Calculated properties

compound	symmetry	method	result
tetragonal La2MnNi9	P4/mmm	r2SCAN	La magnetic moment -0.04 Bohr magnetons; Mn magnetic moment 3.69 Bohr magnetons
CoAl2	I4/mmm	r2SCAN	Co magnetic moment 1.10 Bohr magnetons